{"formula": "gas-phase ion-pair dissociation e⁻ + WOCl → WCl⁺ + O⁻ + e⁻", "xc": "ωB97M-V//ωB97X-D3(BJ)", "remark": "not checked against measurements", "thermochemical threshold energy at 0 K [eV]": 13.89}
{"formula": "reaction Sb(SH)3(g) + e⁻ → Sb(SH)2⁺(g) + SH(g) + 2e⁻", "xc": "PBE0-D3(BJ)//ωB97X-D3(BJ)", "remark": "not checked against measurements", "thermochemical threshold energy at 0 K [eV]": 9.84}
{"formula": "the gas-phase dissociative ionization e⁻ + GaMeF2 → GaMeF⁺ + F + 2 e⁻", "xc": "PBE0-D3(BJ)//ωB97X-D3(BJ)", "remark": "not checked against measurements", "thermochemical threshold energy at 0 K [eV]": 12.62}
{"formula": "gas-phase dissociative electron attachment e⁻ + SnMeBr → SnMe⁻ + Br", "xc": "r2SCAN-D4//ωB97X-D3(BJ)", "remark": "not checked against measurements", "thermochemical threshold energy at 0 K [eV]": 2.47}
{"formula": "gas-phase ion-pair formation e⁻ + TiCpCl → TiCp⁺ + Cl⁻ + e⁻", "xc": "CCSD(T)//ωB97X-D3(BJ)", "remark": "not checked against measurements", "thermochemical threshold energy at 0 K [eV]": 7.57}
{"formula": "gas-phase dissociative electron attachment e⁻ + Sb(iPr)Cl2 → Sb(iPr)Cl + Cl⁻", "xc": "PBE0-D3(BJ)//ωB97X-D3(BJ)", "remark": "not checked against measurements", "thermochemical threshold energy at 0 K [eV]": -0.05}
{"formula": "gas-phase dissociative ionization e⁻ + WO2(NMe2) → WO(NMe2) + O⁺ + 2 e⁻", "xc": "CCSD(T)//ωB97X-D3(BJ)", "remark": "not checked against measurements; a large triples correction", "thermochemical threshold energy at 0 K [eV]": 21.06}
{"formula": "the gas-phase dissociative ionization e⁻ + TiF3(NH3) → TiF3⁺ + NH3 + 2 e⁻", "xc": "ωB97M-V//ωB97X-D3(BJ)", "remark": "not checked against measurements", "thermochemical threshold energy at 0 K [eV]": 10.49}
{"formula": "gas-phase ion-pair dissociation e⁻ + C2F5Cl → C2F5⁺ + Cl⁻ + e⁻", "case": "parent molecule: chloropentafluoroethane", "xc": "r2SCAN-D4//ωB97X-D3(BJ)", "remark": "not checked against measurements", "thermochemical threshold energy at 0 K [eV]": 9.23}
{"formula": "ionizing collision of an electron with a free PtOF2 molecule producing PtOF + F⁺ + 2e", "xc": "B2GP-PLYP-D3(BJ)//ωB97X-D3(BJ)", "remark": "not checked against measurements; a ground state's spin is unsure", "thermochemical threshold energy at 0 K [eV]": 19.94}
{"formula": "gas-phase DEA pathway from SnO(OH)2 to the fragment anion OH⁻ and its neutral counterpart SnO(OH)", "xc": "B2GP-PLYP-D3(BJ)//ωB97X-D3(BJ)", "remark": "not checked against measurements", "thermochemical threshold energy at 0 K [eV]": 1.28}
{"formula": "the gas-phase dissociative ionization e⁻ + Ru(EtCp)Et(CO) → Ru(EtCp)(CO)⁺ + C2H5 + 2 e⁻", "xc": "B2GP-PLYP-D3(BJ)//ωB97X-D3(BJ)", "remark": "not checked against measurements", "thermochemical threshold energy at 0 K [eV]": 9.33}
{"formula": "the gas-phase ion-pair formation e⁻ + ZrF2Cl2 → ZrF2Cl⁺ + Cl⁻ + e⁻", "xc": "PBE0-D3(BJ)//ωB97X-D3(BJ)", "remark": "not checked against measurements", "thermochemical threshold energy at 0 K [eV]": 9.35}
{"formula": "the gas-phase ion-pair formation e⁻ + Mo(CF3)Cl5 → MoCl5⁻ + CF3⁺ + e⁻", "xc": "PBE0-D3(BJ)//ωB97X-D3(BJ)", "remark": "not checked against measurements", "thermochemical threshold energy at 0 K [eV]": 5.23}
{"formula": "the gas-phase dissociative electron attachment e⁻ + InMe(NHMe) → InMe⁻ + NHMe", "xc": "CCSD(T)//ωB97X-D3(BJ)", "remark": "not checked against measurements", "thermochemical threshold energy at 0 K [eV]": 1.16}
{"formula": "gas-phase DEA pathway from V(SH)3 to the fragment anion SH⁻ and its neutral counterpart V(SH)2", "xc": "PBE0-D3(BJ)//ωB97X-D3(BJ)", "remark": "not checked against measurements", "thermochemical threshold energy at 0 K [eV]": 0.71}
{"formula": "gas-phase dissociative electron attachment e⁻ + ZnMe(SiCl3) → Zn(SiCl3) + CH3⁻", "xc": "ωB97M-V//ωB97X-D3(BJ)", "remark": "not checked against measurements", "thermochemical threshold energy at 0 K [eV]": 3.01}
{"formula": "gas-phase dissociative electron attachment e⁻ + TiCpCl → TiCl⁻ + Cp", "xc": "r2SCAN-D4//ωB97X-D3(BJ)", "remark": "not checked against measurements", "thermochemical threshold energy at 0 K [eV]": 3.56}
{"formula": "the gas-phase dissociative electron attachment e⁻ + AlH2F → AlHF⁻ + H", "xc": "B2GP-PLYP-D3(BJ)//ωB97X-D3(BJ)", "remark": "not checked against measurements", "thermochemical threshold energy at 0 K [eV]": 2.31}
{"formula": "the gas-phase dissociative ionization e⁻ + CH2Ph → C7H6 (SMILES [CH]c1ccccc1) + H⁺ + 2 e⁻", "case": "parent molecule: benzyl radical", "xc": "r2SCAN-D4//ωB97X-D3(BJ)", "remark": "not checked against measurements; a ground state's spin is unsure", "thermochemical threshold energy at 0 K [eV]": 18.16}
{"formula": "gas-phase dissociative electron attachment e⁻ + GeMe(OMe)2 → Ge(OMe)2⁻ + CH3", "xc": "PBE0-D3(BJ)//ωB97X-D3(BJ)", "remark": "not checked against measurements", "thermochemical threshold energy at 0 K [eV]": 0.74}
{"formula": "dissociative attachment process e + BClI → I + BCl⁻ in the gas phase", "xc": "PBE0-D3(BJ)//ωB97X-D3(BJ)", "remark": "not checked against measurements", "thermochemical threshold energy at 0 K [eV]": 2.11}
{"formula": "ionizing collision of an electron with a free ZrClI molecule producing ZrI + Cl⁺ + 2e", "xc": "PBE0-D3(BJ)//ωB97X-D3(BJ)", "remark": "not checked against measurements; a ground state's spin is unsure", "thermochemical threshold energy at 0 K [eV]": 18.20}
{"formula": "reaction La(NH2)2(g) + e⁻ → La(NH2)⁺(g) + NH2(g) + 2e⁻", "xc": "r2SCAN-D4//ωB97X-D3(BJ)", "remark": "not checked against measurements", "thermochemical threshold energy at 0 K [eV]": 8.91}
{"formula": "capture of a free electron by vapor-phase AlH(OH)2 with dissociation to AlH(OH)⁻ + OH", "xc": "B2GP-PLYP-D3(BJ)//ωB97X-D3(BJ)", "remark": "not checked against measurements", "thermochemical threshold energy at 0 K [eV]": 4.58}
{"formula": "gas-phase ion-pair formation e⁻ + InMe2(OH2) → InMe2⁻ + H2O⁺ + e⁻", "xc": "CCSD(T)//ωB97X-D3(BJ)", "remark": "not checked against measurements", "thermochemical threshold energy at 0 K [eV]": 11.51}
{"formula": "the gas-phase ion-pair formation e⁻ + SOF2 → SF2⁺ + O⁻ + e⁻", "xc": "ωB97M-V//ωB97X-D3(BJ)", "remark": "not checked against measurements", "thermochemical threshold energy at 0 K [eV]": 14.01}
{"formula": "negative-ion formation pathway Sc(SH) + e⁻ → SH⁻ + Sc in the gas phase", "xc": "ωB97M-V//ωB97X-D3(BJ)", "remark": "not checked against measurements; a ground state's spin is unsure; spin-contaminated", "thermochemical threshold energy at 0 K [eV]": 0.93}
{"formula": "gas-phase dissociative ionization e⁻ + HfCpH3 → HfH3 + Cp⁺ + 2 e⁻", "xc": "r2SCAN-D4//ωB97X-D3(BJ)", "remark": "not checked against measurements", "thermochemical threshold energy at 0 K [eV]": 12.97}
{"formula": "gas-phase dissociative electron attachment e⁻ + Se(NEtMe)(OH) → Se(NEtMe) + OH⁻", "xc": "ωB97M-V//ωB97X-D3(BJ)", "remark": "not checked against measurements", "thermochemical threshold energy at 0 K [eV]": 0.87}
{"formula": "the gas-phase dissociative electron attachment e⁻ + SbCl2Br → SbClBr + Cl⁻", "xc": "r2SCAN-D4//ωB97X-D3(BJ)", "remark": "not checked against measurements", "thermochemical threshold energy at 0 K [eV]": -0.23}
{"formula": "gas-phase dissociative electron attachment e⁻ + MoCl3(NEt2) → MoCl3⁻ + NEt2", "xc": "PBE0-D3(BJ)//ωB97X-D3(BJ)", "remark": "not checked against measurements", "thermochemical threshold energy at 0 K [eV]": 0.46}